{"compound": "Pt", "space_group": "#225", "system": "close-packed B-type step (triangular microfacet) on the (111) surface, no reconstruction, monolayer-high, from the (553) vicinal surface with 10.4 Å wide terraces", "method": "LDA on rescaled PBEsol geometries", "remark": "such dipoles came out smaller than the few measured ones", "step dipole per period along the edge (positive values lower the work function) [D]": 0.161}
{"compound": "hexagonal La2O3", "space_group": "P-3m1", "system": "N on O's site next to a vacancy of La, charge +4, at a 4-fold site of O, C1 symmetry, local vibrational mode: the 3rd highest of 6, mostly of atoms other than the defect's N", "method": "r²SCAN", "remark": "its lab check passed, but had no case like this", "isotopic shift in harmonic frequency on replacing the defect's ¹⁴N with ¹⁵N [cm⁻¹]": -1.1}
{"compound": "clean Ru(0001)", "system": "one impact of a neutral 35 eV Ar atom, 0° incidence, aimed 0.1 Å from the midpoint of the widest opening between the uppermost atoms, line of flight 1.46 Å from a top-layer Ru atom and 1.58 Å from a second top-layer Ru atom, T_slab = 0 K", "method": "r2SCAN molecular dynamics", "remark": "one trajectory, not a mean", "kinetic energy of the remaining atoms at the end of the simulation (620 fs) [eV]": 4.99, "change in potential energy ΔU at the end of the trajectory, t = 620 fs [eV]": 8.46, "heat carried away to the surrounding material via damping during the entire 620 fs simulation [eV]": 19.21}
{"compound": "monoclinic HfO2", "space_group": "P21/c", "system": "C on O's site next to Sr on Hf's site, charge -1, spin 1/2, on the O site with 3 Hf at a mean 2.08 Å, about C1 symmetry, nucleus: Sr with 6 O at 2.27 to 2.48 Å, part of the defect, 2.86 Å from the atom with the most spin", "method": "DD-PBE0 on HSE06 geometries", "⁸⁷Sr quadrupolar coupling constant C_Q [MHz]": 70.1, "spin density integrated over the atom's Voronoi cell [electrons]": 0.003}
{"compound": "gaseous SnMe(NH2)2", "system": "name: diamido(methyl)tin", "method": "binary-encounter-Bethe (BEB) theory on G0W0 levels//ωB97X-D3(BJ)", "remark": "not checked against measurements", "total electron impact ionisation cross-section at 8 eV [Å²]": 0.0890, "total electron impact ionisation cross-section at 10 eV [Å²]": 0.487, "total electron impact ionisation cross-section at 12 eV [Å²]": 1.35, "total electron impact ionisation cross-section at 15 eV [Å²]": 2.99, "total electron impact ionisation cross-section at 20 eV [Å²]": 6.10, "total electron impact ionisation cross-section at 30 eV [Å²]": 10.2}
{"compound": "bare anatase-phase TiO₂ (101) substrate", "system": "intact adsorbed HBr, surface coverage 0.86 nm⁻²", "method": "r2SCAN on r2SCAN+rVV10 geometries", "remark": "at best metastable, as a reacted form is lower", "vacuum level (VL) shift due to the adsorbate, referenced to the adsorbate-free surface [eV]": -0.36}
{"compound": "rock salt MgO", "system": "titanium-for-magnesium substitution, charge +1, spin 1/2, about D4h symmetry, nucleus: Ti with 6 O at 2.01 to 2.09 Å, part of the defect and with the most spin", "method": "HSE", "spin density integrated over the atom's Voronoi cell [electrons]": 0.889, "PAW-sphere s spin population of the atom [electrons]": 0.006, "p contribution to the site's PAW-sphere spin magnetisation [electrons]": 0.007, "d-orbital spin population in the atom's PAW sphere [electrons]": 0.862}
{"compound": "low quartz (SiO₂)", "system": "defect pair of a hafnium-for-silicon substitution and a fluorine interstitial, total magnetic moment 0 μB for q = +1 and 1 μB for q = 0, metastable configuration at q = 0", "method": "HISS", "remark": "it has rearranged away from the named sites; the same atoms are lower as another defect; a lower electronic state was found; such values missed their lab check", "vertical photoluminescence energy for electron capture at charge +1 [eV]": 0.33, "vertical photoionization energy for hole emission from charge state +1 [eV]": 8.65}
{"compound": "Ti-N cleavage by F⁻(aq) in TiF₃-NHTi(OH)₃ (oxidized Ti nitride surface, cluster model)", "system": "3 additional explicit water molecules, 1 M etchant, pathway in which the metal first binds the incoming group", "method": "ωB97M-V/SMD//B3LYP-D4", "remark": "this method missed its lab check; no saddle was found, so a constrained structure stands in for it; includes the metal's uptake of water; the metal may hold too few waters; forms with a further bridge, which can be much lower, were left out", "electronic energy of the second transition state (Ti–N bond breaking) with respect to the isolated reactants [kJ/mol]": -149.9}
{"compound": "surface reaction CH₃CH(CH₃)OH_ads → CH₃CH(CH₃)O_ads + H_ads on Mo(110) with 2.9 × 10¹⁴ cm⁻² of preadsorbed (CH₃)₃CN", "system": "periodic surface cell of 1.75 square nanometres", "method": "harmonic transition-state theory on RPBE//rev-vdW-DF2", "remark": "any barrier to entering the layer is left out; may be too fast, as any rise to the separated fragments isn't counted", "log10 of the reactive sticking coefficient at 300 °C, neglecting site blocking by the layer": -16.7}
{"compound": "w-AlN", "system": "defect pair of a beryllium-for-aluminum substitution and a calcium-for-aluminum substitution, lowest-energy structure taken separately for each charge", "method": "r²SCAN", "remark": "not checked against measurements", "P_min (q = 0), lowest principal value of the elastic dipole tensor P_ij (P > 0 for expansion) [eV]": -0.7, "intermediate eigenvalue of the elastic dipole tensor in charge state 0 (positive for lattice expansion) [eV]": 8.3, "P_1 in the 0 charge state (elastic dipole principal values ordered P_1 ≥ P_2 ≥ P_3, positive for dilatation of the crystal) [eV]": 16.3}
{"compound": "gaseous Mo(N(CH3)2)3(NH2NH)", "method": "ωB97M-V//ωB97X-D3(BJ)", "singlet–triplet splitting E(T) − E(S) [kJ/mol]": 28.8}
{"compound": "SiO₂ on polar Al₀.₂₅Ga₀.₇₅N surfaces", "system": "N atom (bonded to 1 Si at 1.78 Å, 1 Al at 1.99 Å and 2 Ga at 2.01 to 2.02 Å; bonded to the added Si; 1.3 Å into the Al0.25Ga0.75N from the interface at the metal face (0001) of Al0.25Ga0.75N) at a Ga dangling bond (backed by three N) with Si in place of the Ga (charge +1; spin moment 1 μB; 0.8 Å into the Al0.25Ga0.75N from the interface at the metal face (0001) of Al0.25Ga0.75N) in a stack", "method": "r2SCAN ΔSCF on HSE06 geometries", "remark": "atoms' shifts narrowly missed their lab check; one small model of the interface; the mean of any spin-split line", "N 1s core-level shift (CLS) referenced to the same atom in the defect-free cell [eV]": 1.14}
{"compound": "Ge(100)-(2×1), with one F on each dimer atom", "system": "etch step (*Ge)GeF3 + HCl(g) → *GeH + GeClF3(g) (HCl breaking the last Ge-Ge back bond; once the site has reacted with 2 F2), 1.28 nm² cell", "method": "rev-vdW-DF2//r2SCAN+rVV10", "remark": "r2SCAN+rVV10 missed its lab check on barriers; a better way to the gas may need less; other bonds change too", "overall activation energy (maximum energy rise from any state to any later state, desorption included) [eV]": 1.48}
{"compound": "gaseous RuOCl2", "system": "name: dichlorooxoruthenium", "method": "binary-encounter-Bethe (BEB) theory on Hartree-Fock orbitals with an ωB97M-V threshold", "remark": "not checked against measurements; a ground state's spin is unsure", "total electron impact ionisation cross-section at 12 eV [Å²]": 0.228}
{"compound": "the aqueous cleavage of the Si-H bond of Si(OSiH3)2(SiH3)-H (a cluster model of silicon's native oxide) by water (helped by H3PO4)", "system": "3 further explicit waters, etchant at 1 mol/L, an alternative to the lowest path found, associative path", "method": "ωB97M-V/SMD//B3LYP-D4", "remark": "this method missed its lab check", "ΔG‡(25 °C, largest rise from reactants or any earlier minimum) [kJ/mol]": 106.2}
{"compound": "clean (101̄0) facet of GaN", "system": "ordered monolayer of the carboxylic acid C12H24O3 (R-COOH → RCOO* + H*, R = 11-hydroxyundecyl, H* on a surface anion), 3.04 × 10¹⁴ molecules/cm², 1 per cell", "method": "rev-vdW-DF2", "n(gauche) for the tail bonds [per cell]": 0, "average number of bonds to the surface [per molecule]": 2, "average O–Ga bond length (molecule–surface) [Å]": 2.00}
{"compound": "corundum (Al₂O₃)", "system": "defect pair of a carbon-for-oxygen substitution and an oxygen-site vacancy, μ_tot(q = 0) = 0 μB, μ_tot(q = -1) = 1 μB", "method": "HSE06 + one-dimensional multiphonon theory", "remark": "a lower electronic state was found; such values missed their lab check badly, and real capture can be far faster", "electron capture cross section by direct multiphonon emission at 300 K for the defect in charge state 0 [cm²]": 2.2e-18, "electron capture cross section by direct multiphonon emission at 150 K for the defect in charge state 0 [cm²]": 1.1e-18, "electron capture cross section by direct multiphonon emission at 450 K for the defect in charge state 0 [cm²]": 6.9e-18, "nonradiative electron capture coefficient at 300 K, direct multiphonon emission, for a center initially in charge state 0 [cm³/s]": 4.2e-11, "thermal activation energy of σ_n near 300 K, electron capture at q = 0 [eV]": 0.06}
{"compound": "a single Bi adatom at an A step (with a square microfacet) of Zn(0001)", "method": "transition-state theory on RPBE with r2SCAN+rVV10's prefactor", "remark": "the same calculation in r2SCAN+rVV10 missed its lab check on barriers", "rate constant k(25 °C) per path for hops along the step's lower edge [s⁻¹]": 70000, "rate constant k(100 °C) per path for hops along the step's lower edge [s⁻¹]": 2.2e+06, "rate constant k(250 °C) per path for hops along the step's lower edge [s⁻¹]": 1.1e+08, "rate constant k(400 °C) per path for hops along the step's lower edge [s⁻¹]": 9.7e+08}
{"compound": "amorphous mixed oxide of indium, gallium and zinc in the atomic proportions 1:3:6", "system": "Zn atom (with a share of the trapped electrons; neighbours O at 1.95, 1.98 and 2.13 Å; nearest metal Zn at 2.42 Å; 4.72 Å from the defect) at interstitial H (charge -1; as a hydroxyl; nearest metals Zn at 2.6 Å, Zn at 2.7 Å, Zn at 2.9 Å, Ga at 3.0 Å and In at 3.2 Å)", "method": "HSE06 ΔSCF on r2SCAN geometries", "remark": "not checked against measurements; a learned potential made the glass; it may ionize in a larger cell; metals trap two of the electrons, and in HSE06 such forms are almost never as stable as charge +1; without the cell's charged background, about 0.2 eV higher per unit of positive charge", "Zn 2p XPS binding energy shift vs. the mean over Zn atoms in the defect-free film [eV]": -0.71}
{"compound": "amorphous mixed oxide of indium, gallium and zinc in the atomic proportions 2:1:1", "system": "Ga atom (bonded to 4 O; 3.63 Å from the defect) at an O vacancy with one H 2.3 Å away (charge -1; as H on metal; the missing O was bonded to 1 In, 1 Ga and 1 Zn; the metals nearest to the vacant site are Ga at 1.6 Å, In at 1.8 Å, Zn at 2.6 Å, Zn at 2.9 Å and Ga at 3.4 Å)", "method": "r²SCAN", "remark": "such values missed their lab check; a learned potential made the glass; metals trap two of the electrons, and in HSE06 such forms are almost never as stable as charge +1", "⁷¹Ga quadrupolar coupling constant C_Q [MHz]": -10.5, "electric field gradient asymmetry parameter": 0.31}
{"compound": "regular As-As bond with added H and F near the interface of Al2O3 on As-terminated In0.5Ga0.5As(001)", "system": "distance from interface 1 1.2 Å, within In₀.₅Ga₀.₅As, upper (001) face ending in As and adjoining Al₂O₃", "method": "HSE", "remark": "one site in one model; one charge is only metastable; the defect moves or rebonds away from this site; includes a wider rearrangement of the stack; this method missed its lab check", "energy of the +2/+1 transition level relative to the valence-band edge of In₀.₅Ga₀.₅As [eV]": -0.29}
{"compound": "a Mo vacancy near the interface of amorphous SiO2 on monolayer MoS2", "system": "3.1 Å into the monolayer MoS2 from interface 2, at a site bonded to 6 S", "method": "HISS", "remark": "one site in one model; includes a wider rearrangement of the stack; the carrier is trapped on other atoms nearby; not converged with the cell's size; the same calculation in HSE06 missed its lab check", "disproportionation energy U_eff for 2 D^q → D^(q+1) + D^(q−1), q = 0 [eV]": 0.64, "disproportionation energy U_eff for 2 D^q → D^(q+1) + D^(q−1), q = -1 [eV]": 0.72}
{"compound": "amorphous Ga2O3", "system": "Ga atom (bonded to 4 O; 3.64 Å from the defect) at an O vacancy (charge 0; the missing O was bonded to 3 Ga; nearest metals Ga at 1.6 Å, Ga at 1.6 Å, Ga at 2.7 Å, Ga at 3.1 Å and Ga at 3.6 Å)", "method": "r²SCAN", "remark": "not checked against measurements; a learned potential made the glass; with the core hole its sign may differ", "initial-state Ga 1s core-level binding energy shift relative to the Ga average in the defect-free film [eV]": -0.07, "ΔE_B(Ga 1s, initial state) with respect to the same site in the defect-free cell [eV]": 0.02}
{"compound": "tetragonal (P42/nmc) HfO2 with Cr on 12.5% of the cation sites and compensating vacancies on 3.12% of the O sites", "system": "stress-free, one quasi-random Hf28Cr4O62 cell", "method": "DFT-LDA", "remark": "the same calculation in r2SCAN+rVV10 missed its lab check; the tetragonal cell is distorted, and is tetragonal only on average", "total energy difference with respect to the polar Pca2_1 polymorph [meV per formula unit]": -3.4}
{"compound": "RhAl", "space_group": "Pm-3m", "system": "Li on Al's site, rich limits set by the pure elements or spontaneous vacancies, ignoring other compounds", "method": "RPBE on r2SCAN geometries", "remark": "not checked against measurements; may not be converged with the cell's size", "dissolution energy of Li from bulk Li (Rh-rich) [eV]": -1.48, "dissolution energy of Li from bulk Li (Al-rich) [eV]": 0.11}
{"compound": "Ti₅Si₃", "space_group": "#193", "system": "lanthanum-for-silicon substitution, element-rich limits at μ_i = μ_i(pure element) or where a vacancy formation energy reaches zero, other compounds neglected", "method": "r²SCAN", "remark": "not checked against measurements", "dissolution energy of La from bulk La (Ti-rich) [eV]": 3.44, "dissolution energy of La from bulk La (Si-rich) [eV]": 5.61}
{"compound": "amorphous mixed oxide of indium, gallium and zinc in the atomic proportions 1:4:1", "system": "O atom (bonded to 1 In, 1 Ga and 1 Zn at 1.82 to 2.14 Å), defect-free, melt-quenched sample 8", "method": "r²SCAN", "remark": "such values missed their lab check; a learned potential made the glass", "¹⁷O C_Q [MHz]": 5.41, "electric field gradient asymmetry parameter": 0.41}
{"compound": "CuAl₂", "space_group": "#140", "system": "silver atoms randomly occupying aluminum lattice sites, c = 2.9/100 per lattice site, or 4% relative to Al sites only", "method": "GGA-PBEsol", "density of states at the Fermi level [states/(eV atom)]": 0.35}
{"compound": "rhombohedral perovskite LaAlO₃", "system": "tungsten-for-aluminum substitution", "method": "r2SCAN with HSE06 band edges", "upper limit of the stable charge-state range [e]": 3}
{"compound": "OH adsorbed on Ir(111) with a precoverage of 7.8 CO nm⁻²", "system": "periodic surface cell of 1.03 square nanometres", "method": "rev-vdW-DF2", "remark": "this method missed its lab check on clean surfaces", "E_f (vs. H₂O(g), H₂(g)) [eV]": 0.45, "coverage-induced change in adsorption energy from the clean surface (positive if weaker) [eV]": 0.25}
{"compound": "gas-phase oxidative insertion of Rh(Me-amd)(CO)₂ into HI to form RhH(Me-amd)I(CO)₂", "system": "Me-amd: N,N'-dimethylacetamidinate", "method": "ωB97X-D3(BJ)", "remark": "the path may end in a higher isomer of the product", "change in entropy from reactants to products at 298 K and 1 bar [J/(mol K)]": -162.0, "change in zero-point energy on reaction [kJ/mol]": 12.8}